First-principles data

Compound & Space group & Method & Cohesive energy from auxiliary-field quantum Monte Carlo [eV/atom] & Ratio of the correlation contribution to the total cohesive energy [%] & expt. \\
\hline
SrTiF6 & R-3m & AFQMC on cohesion (with the RPA's size correction) & 5.27 & 29 & - \\
beta-B2O3 & Cmc2_1, no. 36 & AFQMC on cohesion (with the RPA's size correction) & 6.65 & 27 & B2O3 (phase not stated): cohesive energy = 3145.7 kJ/mol (298 K, enthalpy of atomisation at 298.15 K) \\
monoclinic MoAl2O6 & C2, no. 5 & AFQMC on cohesion (with the RPA's size correction) & 5.91 & 41 & - \\
tetragonal InZn2AsN4 & I-42m, no. 121 & AFQMC on cohesion (with the RPA's size correction) & 3.61 & 60 & - \\
tetragonal TiZrPb2O6 & I4mm, no. 107 & AFQMC on cohesion (with the RPA's size correction) & 6.01 & 44 & - \\
Mg3Be4As4Se & R-3m & AFQMC on cohesion (with the RPA's size correction) & 3.40 & 39 & - \\
rhombohedral BiLiO3 & R-3, no. 148 & AFQMC on cohesion (with the RPA's size correction) & 3.75 & 62 & - \\
tetragonal CuLiP2N4 & I-4, no. 82 & AFQMC on cohesion (with the RPA's size correction) & 4.57 & 50 & - \\
monoclinic Al2MgSe4 & Pm, no. 6 & AFQMC on cohesion (with the RPA's size correction) & 3.90 & 35 & - \\
orthorhombic Be2SiO4 & Pmn2_1, no. 31 & AFQMC on cohesion (with the RPA's size correction) & 6.25 & 27 & - \\
orthorhombic MgCaO2 & Pmmn, no. 59 & AFQMC on cohesion (with the RPA's size correction) & 5.26 & 33 & - \\
M-NbYO4 & - & AFQMC on cohesion (with the RPA's size correction) & 7.21 & 36 & - \\
NaAlTe2 & C2/m & AFQMC on cohesion (with the RPA's size correction) & 3.15 & 37 & - \\
monoclinic Mg2K2TeO6 & C2/m, no. 12 & AFQMC on cohesion (with the RPA's size correction) & 4.29 & 44 & - \\
orthorhombic ordered Mg0.75Hg0.25O & Pmn2_1, no. 31 & AFQMC on cohesion (with the RPA's size correction) & 4.29 & 37 & - \\
Be3P2 & P-421m & AFQMC on cohesion (with the RPA's size correction) & 3.87 & 37 & - \\
KLiS & P4/nmm & AFQMC on cohesion (with the RPA's size correction) & 3.28 & 33 & - \\
trigonal MoSnPbO6 & P3, no. 143 & AFQMC on cohesion (with the RPA's size correction) & 5.03 & 56 & - \\